Calculated properties

DFT (LDA) predicts that Hf4Pt2NiPdGe4 (Cm) (remark: doubtful: it includes the strain energy of another functional's geometry) has a ΔE_mix vs. R3m Hf₂PtNiGe₂ and R3m Hf₂PtPdGe₂ of 1.898 meV/atom.